DFT results

SevenNet-0 (machine-learned potential) gives the Pd-Pt-Al-In compound Pd3Pt3AlIn [C2/m, No. 12] a formation energy from the elements of -0.55 eV atom⁻¹.
rSCAN gives MgGe2I6 [C2/m, No. 12] a CBM effective mass of 0.49 mₑ.
HISS predicts that the (001) surface of iridium nickel oxide (IrNiO4) [P2/c, No. 13] (film thickness 5.0 Å) has a maximum local spin moment of 1.653 μ_B.
PET-OMAD-S (machine-learned potential) predicts that a neutral Ag-on-As antisite in Ca3Ag3As2Sb [P31m] (27-atom cell, from the pure elements) has an E_form of 2.56 eV.
r²SCAN gives a neutral oxygen vacancy defect (Vac_O) (site 2 of 2) in sodium neptunium oxide (Na5NpO6) [C2/m, No. 12] (36-atom supercell) a net μ_spin per cell of 2 μ_B and a maximum local spin moment of 1.022 μ_B.
BEEF-vdW gives germanium incorporated on the gallium sublattice (Ge_Ga) in Mn-Au-Ga compound MnAu2Ga [Fm-3m, No. 225] (1 of 8 replaced) (remark: doubtful) a net μ_spin per cell of 33.7 μ_B.
PBEsol predicts that a film with its surfaces parallel to the (110) planes of strontium calcium magnesium phosphide (SrCaMgP2) (≈8-Å-thick layer with the outermost Ca substituted by Cd, indices in the ordered crystal's lattice basis) has an EA of 2.98 eV.
r²SCAN gives antimony incorporated on the selenium sublattice (Sb_Se) (site 2 of 4) in AgBSe2 [P1, No. 1] (1 of 16 replaced) a computed largest eigenvalue gap in the neighborhood of the Fermi level of 0.527 eV and a computed gap between the highest occupied and lowest unoccupied levels of 0.527 eV.
v2-sregTM gives a (11-20) film of AuBi2As (about 10 Å thick (on the ordered crystal's own axes), with Ag for the outermost Au) a computed bandgap of 0.00 eV.
optPBE-vdW predicts that a neutral lanthanum vacancy defect (Vac_La) in lanthanum palladium gold arsenide (La2Pd3AuAs4) [P-4m2, No. 115] (30-atom supercell) has a density of states N(E) averaged over approximately EF ± 0.4 eV of 0.411 states/eV per atom.
PBEsol predicts that a neutral bismuth vacancy defect (Vac_Bi) in BaBiBO4 [C2/m, No. 12] (42-atom cell, μi = μi(pure element)) has an E_form of 5.03 eV.
rev-vdW-DF2 predicts that La2PtPd2 [Immm] has a density of states N(E) averaged over approximately EF ± 0.2 eV of 0.581 states/eV per atom.
SevenNet-l3i5 (machine-learned potential) gives the Cr-Al compound Cr5Al [Cmmm, No. 65] (remark: without LO-TO splitting) a highest-frequency Γ mode without LO–TO splitting of 369 cm⁻¹.
HSEsol predicts that the (11-20) surface of titanium molybdenum carbide (Ti3MoC4) [R-3m, No. 166] (film thickness 4.6 Å) (remark: doubtful: it includes the strain energy of another functional's geometry) has a surface formation energy of 4.01 J/m2.
LDA gives bismuth incorporated on the gold sublattice (Bi_Au) in manganese gold sulfide (Mn2AuS4) [Fd-3m, No. 227] (1 of 4 replaced) a density of states N(E) averaged over approximately EF ± 0.4 eV of 0.691 states/eV per atom, a spin polarization near the Fermi level of -62.25 %, a net μ_spin per cell of 17.97 μ_B and a maximum local spin moment of 2.204 μ_B.
r²SCAN predicts that the (100) surface of Mo-Ru-Al compound MoRuAl4 [Cmmm, No. 65] (film thickness 6.8 Å) has an E_vac − EF of 4.39 eV.
HISS gives hafnium incorporated on the zirconium sublattice (Hf_Zr) in Zr-Ni-Cu compound Zr4NiCu [I422, No. 97] (1 of 16 replaced) (remark: doubtful: the cells may differ in a second way, such as a distortion that only some of them made, so their differences needn't come from the stated change) a density of states N(E) averaged over approximately EF ± 0.4 eV of 0.734 states/eV per atom.
HISS predicts that Ag3SbTe4 [C2/m] has a density of states N(E) averaged over approximately EF ± 0.4 eV of 0.362 states/eV per atom.
TASK gives ordered In0.25Al0.75Sb [Cm, No. 8] a computed bandgap of 1.71 eV.
vdW-DF2 gives scandium incorporated on the barium sublattice (Sc_Ba) (6-fold site) in mazorite (Ba3P2O8) (doped with 8.33% scandium) a net μ_spin per cell of 0.999 μ_B.
r2SCAN+rVV10 predicts that the (10-10) surface of MgCu3Ga2 [P63/mmc] (7.2 Å film) (remark: doubtful) has a density of states N(E) averaged over approximately EF ± 0.2 eV of 0.415 states/eV per atom.
PET-MAD-S 1.6 (machine-learned potential) gives sodium incorporated on the tungsten sublattice (Na_W) in 2H-WTe2 [P63/mmc, No. 194] (1 of 8 replaced) (remark: doubtful: it includes the strain energy of another functional's geometry) a substitution energy of 0.83 eV.
HSEsol gives a neutral Al vacancy (14-fold site) in LuFe4Al8 [I4/mmm] (26-atom cell) a density of states N(E) averaged over approximately EF ± 0.4 eV of 0.335 states/eV per atom, a spin polarization near the Fermi level of -22.33 % and a maximum local spin moment of 2.659 μ_B.
r2SCAN+D3(BJ) predicts that beryllium incorporated on the tellurium sublattice (Be_Te) in InSiTe3 [P-31m, No. 162] (1 of 18 replaced) has a substitution energy of 2.70 eV.
r²SCAN gives arsenic incorporated on the phosphorus sublattice (As_P) in palladium phosphide (PdP3) [Im-3, No. 204] (1 of 24 replaced) a density of states N(E) averaged over approximately EF ± 0.4 eV of 0.380 states/eV per atom.
HSE03 predicts that a (11-20)-oriented PbRuTeO6 surface [P312, No. 149] (film thickness 10.5 Å) has an ionization energy of 6.09 eV.
HSE06 gives CrAsTe [Pca21, No. 29] a maximum local spin moment of 3.241 μ_B.
PBEsol predicts that Sn substituting for Cd in Cu2CdGeTe4 [I-42m] (1 in 5) (remark: doubtful) has a substitution energy of 0.92 eV.
r²SCAN gives the (11-20) surface of thallium chromium osmium oxide (TlCrOsO6) [P312, No. 149] (film thickness 5.1 Å) an EA of 4.80 eV.
v2-sregTM gives the (100) surface of lanthanum nickel bismuth arsenide (LaNi2BiAs) [P4/nmm, No. 129] (film thickness 8.8 Å) (remark: doubtful: the cells may differ in a second way, such as a distortion that only some of them made, so their differences needn't come from the stated change) a density of states N(E) averaged over approximately EF ± 0.2 eV of 0.688 states/eV per atom.
PBEsol gives the (100) surface of Mg-Zn-Ga compound MgZnGa [C2/m, No. 12] (film thickness 11.3 Å) a surface formation energy of 0.91 J/m2.
r²SCAN predicts that LaPd5Al2 [I4/mmm] has a lattice parameter along the a axis of 4.188 angstrom, a c of 15.07 angstrom, a calculated density of 9.113 g/cc, a ⟨dNN⟩ of 2.661 angstrom and a smallest interatomic separation of 2.561 angstrom.